Calculated properties

Ge in Si(001) (strain −1.5%, Δμ_H = −0.08 eV) / r²SCAN / surface free energy γs 0.353 J m-2 / chemical potential at which the surface clears -1.05 eV / separation from the nearest phase boundary 0.062 eV / energy of the segregated relative to the unsegregated state -0.0166 eV